When the reaction C2H5O* + H2O → EtOH + OH* at a full inhibitor layer of ethanol (bound by EtOH + OH* → C2H5O* + H2O; 5.4 per nm²) on amorphous Al2O3 surface with an OH density of 7.2 nm⁻² (1.11 nm² cell) is calculated with r2SCAN+rVV10 (remark: one patch of a glass that a learned potential made; the reference surface relaxed to a lower form; the slab has a lower form), the length of the new O-Al bond in the product is 1.78 Å.